First-principles data

1. Ba3MoO9Tc2 (space group P4/mmm): r2SCAN+U E_form -2.54 eV/atom
2. Cr2S4Ti (space group Cm): r2SCAN meta-GGA E_form -1.21 eV/atom
3. Cu2F6OPb2 (space group P1): r2SCAN meta-GGA E_form -1.88 eV/atom
4. Ni3(BO3)2 (nickel orthoborate) (space group Pnnm): HSE06 hybrid DFT E_form -1.97 eV/atom
5. CoFe2Ni (space group P4/mmm): r2SCAN meta-GGA E_form -0.10 eV/atom
6. Sr2MnWO6 (space group P21/c): DFT (PBEsol) E_form -2.52 eV/atom
7. Ca10O(PO4)6 (space group P-6): r2SCAN meta-GGA E_form -3.14 eV/atom
8. Al3Ni2Rh (space group P4/mmm): r2SCAN meta-GGA E_form -0.82 eV/atom
9. AsCs2SbSn (space group Ima2): r2SCAN meta-GGA E_form -0.55 eV/atom
10. AgLi2Sc5 (space group P-6m2): DFT (PBE) E_form 0.02 eV/atom
11. LuBi2O4Br (space group P4/mmm): r2SCAN meta-GGA E_form -2.15 eV/atom
12. ThMn2AlGe (space group I4mm): DFT (PBE) E_form -0.30 eV/atom